{"compound": "reaction in which HF2⁻, accompanied by NH4⁺, splits the Si–N bond of the silicon nitride model fragment SiF3-NHSiH3 in an aqueous medium", "system": "3 further explicit waters, etchant at 1 mol/L, its parts already together, associative path", "method": "ωB97M-V/SMD//B3LYP-D4", "remark": "this method missed its lab check", "electronic energy of the third transition state relative to the separated reactants (Si-O forms) [kJ/mol]": -80.9, "electronic energy of the third intermediate relative to the separated reactants (adduct) [kJ/mol]": -135.7}